Simulation summary

With ωB97X-D3(BJ), we obtain for the transition state of the gas-phase oxidative addition Rh(EtCp)(CO) + H2O → RhH(EtCp)(OH)(CO) (singlet path) a magnitude of the imaginary frequency of 1157 cm-1 and a total Hirshfeld charge on the first reactant's atoms of 0.18 e.
Calculations on the first activated complex in the wet etching of the Ti-N bond of Ti(OH)₃-NHTi(OH)₃, a cluster for the oxidised surface of a Ti nitride, by HBr in water (3 further explicit waters, etchant at 1 mol/L, its parts already together, a path on which the metal first binds the new group; at this point: Ti-Br forms) with B3LYP-D4/C-PCM yield a magnitude of the imaginary frequency of 37 cm-1.
With B3LYP-D4/C-PCM, we obtain for the third TS of the aqueous WO₂(OH)-OWO₂OH + H₂SO₄ reaction (W-O bond-breaking pathway, cluster model of WO₃) (3 further explicit waters, etchant at 1 mol/L, its parts already together, a path on which the metal first binds the new group; at this point: W-O breaks) a magnitude of the imaginary frequency of 52 cm-1.
With ωB97X-D3(BJ), we obtain for the transition state of the gas-phase ligand exchange TiF4 + In(CH3)3 → Ti(CH3)F3 + In(CH3)2F (singlet path) a magnitude of the imaginary frequency of 68 cm-1 and a total Hirshfeld charge on the first reactant's atoms of -0.22 e.
With ωB97X-D3(BJ), we obtain for the Co(CH₂CHCH₂)(CO)₃ + AlI₃ → CoI(CO)₃ + Al(CH₂CHCH₂)I₂ TS (ligand exchange, gas phase) (singlet channel, step 1 out of 2) a magnitude of the imaginary frequency of 18 cm-1, a Co-Al distance (additional bond between the two reactants) of 3.04 Å, a Co-Al Mayer bond order (additional bond between the two reactants) of 0.14 and a total Hirshfeld charge on the first reactant's atoms of 0.35 e.
With B3LYP-D4/C-PCM, we obtain for the first transition state in the aqueous cleavage of the Si-O bond of Si(OH)3-OSn(OH)3 (a cluster model of a silicate of Sn) by HF (3 further explicit waters, etchant at 1 mol/L, associative path; at this point: Si-F forms) a magnitude of the imaginary frequency of 154 cm-1.
With ωB97X-D3(BJ), we obtain for the transition state of the gas-phase protolysis NiCp(NO) + HCOOH → Ni(HCOO)(NO) + CpH (singlet-state reaction) (remark: spin-contaminated) a magnitude of the imaginary frequency of 1211 cm-1, a total Hirshfeld charge on the first reactant's atoms of 0.17 e and a magnitude of the net spin population on the first reactant's atoms of 0.03.
With ωB97X-D3(BJ), we obtain for the transition state for protolytic elimination of HCl from Ti(CH₃)Cl₃ + HN(CH₃)₂ to form Ti(N(CH₃)₂)(CH₃)Cl₂ in the gas phase (singlet-state reaction) a magnitude of the imaginary frequency of 509 cm-1 and a total Hirshfeld charge on the first reactant's atoms of -0.17 e.
With ωB97X-D3(BJ), we obtain for the transition state of the gas-phase reaction Ru(C2H5)Cp(CO)2 + Si(O)(OSiH3)2 → Ru(OSi(OSiH3)2(CH2CH3))Cp(CO)2 (singlet path, step 2 of 2; second reactant: a molecular model of a silanone, which is an Si=O; surface modeled: silica) a magnitude of the imaginary frequency of 138 cm-1, a C-O distance (additional bond between the two reactants) of 1.44 Å, a C-O Mayer bond order (additional bond between the two reactants) of 0.68 and a total Hirshfeld charge on the first reactant's atoms of 0.07 e.
With ωB97X-D3(BJ), we obtain for the transition state of the gas-phase protolysis Co(CH2CHCH2)(CO)3 + HN(CH3)2 → Co(N(CH3)2)(CO)3 + CH3CHCH2 (singlet path) a magnitude of the imaginary frequency of 1376 cm-1 and a total Hirshfeld charge on the first reactant's atoms of -0.05 e.
Calculations on the first-order saddle point on the gas-phase protolysis pathway from WBr₃F₂ + HF to WBr₂F₃ + HBr (S = 1/2 pathway) with ωB97X-D3(BJ) yield a magnitude of the imaginary frequency of 638 cm-1, a total Hirshfeld charge on the first reactant's atoms of 0.07 e and a net spin population on the first reactant's atoms of 0.96.
Calculations on the first-order saddle point on the gas-phase protolysis pathway from SiHCl₃ + HBr to SiHBrCl₂ + HCl (singlet-state reaction) with ωB97X-D3(BJ) yield a magnitude of the imaginary frequency of 414 cm-1 and a total Hirshfeld charge on the first reactant's atoms of 0.06 e.
With ωB97X-D3(BJ), we obtain for the transition state of the gas-phase oxidative addition Ir(EtCp)(CO) + SiH2Cl2 → Ir(SiH2Cl)(EtCp)Cl(CO) (on the S = 1 surface) a magnitude of the imaginary frequency of 83 cm-1, a total Hirshfeld charge on the first reactant's atoms of 0.36 e and a net spin population on the first reactant's atoms of 1.46.
Calculations on the ZnCl₂ + SiH₂I₂ → ZnClI + SiH₂ClI TS (ligand exchange, gas phase) (singlet-state reaction) with ωB97X-D3(BJ) yield a magnitude of the imaginary frequency of 118 cm-1 and a total Hirshfeld charge on the first reactant's atoms of 0.01 e.
Calculations on the second transition state in the aqueous cleavage of the Sn-O bond of Sn(CH3)(OH)2-OSn(OH)2CH3 (a cluster model of a tin-oxo resist) by HF2⁻ with NH4⁺ (3 further explicit waters, etchant at 1 mol/L, its parts already together, a path on which the metal first binds the new group; at this point: Sn-F forms) with B3LYP-D4/C-PCM yield a magnitude of the imaginary frequency of 48 cm-1.
With ωB97X-D3(BJ), we obtain for TS(RuH₂(PF₃)₃ + Si₂H₆ → RuH₂(SiH₃)₂(PF₃)₃, gas-phase oxidative addition) (singlet-state reaction) a magnitude of the imaginary frequency of 397 cm-1 and a total Hirshfeld charge on the first reactant's atoms of 0.03 e.